We ran PET-OMat-S (machine-learned potential) on a neutral C vacancy in Ti3SiCN [P-3m1] (48-atom cell, from the pure elements) and found that its defect formation energy is 2.4 eV.
We ran hybrid DFT (HSE06) on the (10-11) surface plane of hafnium cobalt silicide (HfCo6Si6) [P6/mmm] (11.0 Å thick film) (remark: doubtful: it includes the strain energy of another functional's geometry) and found that its surface energy per unit area is 2.4 J/m^2.
When substitutional Pt on the Mg site (PtMg) in wurtzite MgSe [P63mc] (1-in-24 replacement) is calculated with hybrid DFT (HSE06), the calculated largest energy gap near the Fermi level is 1.469 eV, the calculated highest occupied to lowest unoccupied eigenvalue gap is 1.469 eV, the total magnetic moment per cell is 2 μB and the largest on-site spin moment is 1.003 μB. As measured, undoped MgSe (zinc blende, F-43m) has a band gap of 4.05 eV (300 K).
When the (10-10) surface plane of YSeF [P63/mmc] (7.0 Å thick film) is calculated with DFT (r2SCAN), the electron affinity χ is 4.0 eV.
We ran hybrid DFT (HSE06) on Ag substituting for Al in MoSi2-type Au2Al [I4/mmm] (1 in 9) and found that its substitution energy E_sub is 1.1 eV.
When rubidium sodium iridium bromide (Rb2NaIrBr6) [P-3m1] is calculated with PET-OMAD-S+D3(BJ) (machine-learned potential), the c44 is 0.86 GPa, the Poisson's ratio νH in the Hill approximation is 0.339, the longitudinal sound velocity vl (polycrystalline) is 1.961 km/s, the aggregate shear-wave velocity VS is 0.967 km/s and the elastic Debye temperature θD is 104.8 K.
When a neutral P vacancy (site 5 of 5) in In6AlP5Sb2 [R3m] (42-atom cell, from the pure elements) is calculated with MACE-MPA-0 (machine-learned potential), the defect formation energy is 1.7 eV.
When ordered In0.8Al0.2P0.4Sb0.6 [Imm2] is calculated with MACE-MPA-0 (machine-learned potential), the atomic volume is 30 Å³ per atom.